DFT results

| compound | case | theory | R(Si-Si) in the transition-state geometry, new bond [Å] | TS distance between the C and Si atoms that become bonded [Å] | TS bond length of the Si–C bond that is cleaved [Å] | lower-bound estimate of the transition structure's imaginary frequency [cm^-1] |
|---|---|---|---|---|---|---|
| otherwise hydrogen-covered silicon (001)-(2×1) surface | reaction SiH3CH3(g) → SiH3* + CH3* (dissociative adsorption) at neighbouring atoms of two dimers in one row (bare Si and bare Si), lateral cell area of 2.36 nm² | r2SCAN+rVV10 | 3.19 | 1.99 | 2.21 | 332 |